cubic PdCrTi2 (#225)
functional: DFT-r2SCAN
shear modulus G: 63 GPa
E: 169 GPa